DFT results

amorphous SiO₂ surface with an OH density of 4.1 nm⁻², reaction Ru(acac)2(CO)2 → Ru(acac)2(CO)* + CO (Ru(acac)2(CO)2 = bis(acetylacetonato)dicarbonylruthenium) at a full inhibitor layer of bis(dimethylamino)dimethylsilane (bound by SiMe2(NMe2)2 + H* → SiC4H12N* + C2H7N; 2.1 per nm²), in-plane cell area 1.45 nm² by HSE06-D3(BJ)//r2SCAN+rVV10 (remark: not checked against measurements; one patch of a glass that a learned potential made; the slab has a lower form) -> transition-state energy relative to the separated reactants 1.52 eV, activation energy from the adsorbed state 2.36 eV, change in transition-state energy due to the inhibitor (inhibited − uninhibited, most favorable site on each) 0.98 eV, reaction energy with the products still adsorbed, referenced to the separated reactants 1.37 eV, reaction energy including product desorption, relative to the separated reactants 1.30 eV
clean ruthenium (0001) surface, reaction [CH3S]* + HfCl4 → Cl* + [CH3S]HfCl3 at a full inhibitor layer of methanethiol (bound by MeSH → CH3S* + ½ H2; 6.3 per nm²), in-plane cell area 1.57 nm² by r2SCAN+rVV10 (remark: not checked against measurements; a higher saddle may lie on the way; from a constrained structure, not a true saddle) -> transition-state energy relative to the separated reactants -0.60 eV, activation energy from the adsorbed state 0.63 eV
amorphous Al2O3 with 7.2 OH per nm², reaction O-[C4H12NSi]* + Ru(EtCp)2 → O-Ru(EtCp)* + [C4H12NSi]EtCp (Ru(EtCp)2 = bis(ethylcyclopentadienyl)ruthenium) at a full inhibitor layer of bis(dimethylamino)dimethylsilane (bound by SiMe2(NMe2)2 + H* → SiC4H12N* + C2H7N; 1.8 per nm²), 1.11 nm² cell by rev-vdW-DF2//r2SCAN+rVV10 (remark: not checked against measurements; from a constrained structure, not a true saddle; one patch of a glass that a learned potential made; the slab has a lower form) -> transition-state energy relative to the separated reactants 5.36 eV, activation energy from the adsorbed state 6.02 eV
bare W(110), reaction HfI4 → HfI3* + I* at a full inhibitor layer of acetylacetone (enol) (bound by Hacac → C5H7O2* + ½ H2; 2.7 per nm²), 1.48 nm² cell by optB88-vdW//r2SCAN+rVV10 (remark: not checked against measurements; from a constrained structure, not a true saddle) -> transition-state energy relative to the separated reactants 1.02 eV, activation energy from the adsorbed state 1.70 eV, change in transition-state energy due to the inhibitor (inhibited − uninhibited, most favorable site on each) 5.49 eV
amorphous Si3N4 with 4.3 NH2 and 4.3 NH per nm², reaction N-H* + Ru(EtCp)2 → N-Ru(EtCp)* + EtCpH (Ru(EtCp)2 = bis(ethylcyclopentadienyl)ruthenium) at a full inhibitor layer of benzoic acid (bound by PhCOOH + NH2* → C7H5O2* + NH3; 4.3 per nm²), 1.16 nm² cell by r2SCAN+rVV10 (remark: not checked against measurements; from a constrained structure, not a true saddle; its edge-sharing tetrahedra may be unusually reactive; one patch of a glass that a learned potential made; the slab has a lower form) -> transition-state energy relative to the separated reactants 9.24 eV, activation energy from the adsorbed state 9.94 eV, change in transition-state energy due to the inhibitor (inhibited − uninhibited, most favorable site on each) 7.63 eV
amorphous HfO2 with 6.7 OH per nm², reaction O-H* + Ru(tmm)(CO)3 → O-Ru(CO)3(tmm·H)* (Ru(tmm)(CO)3 = tricarbonyl(trimethylenemethane)ruthenium) at a full inhibitor layer of butanethiol (bound by BuSH + OH* → C4H9S* + H2O; 3.3 per nm²), 1.19 nm² cell by r2SCAN+rVV10 (remark: not checked against measurements; from a constrained structure, not a true saddle; one patch of a glass that a learned potential made; the true top may be higher) -> transition-state energy relative to the separated reactants 1.81 eV, activation energy from the adsorbed state 2.51 eV, change in transition-state energy due to the inhibitor (inhibited − uninhibited, most favorable site on each) 1.51 eV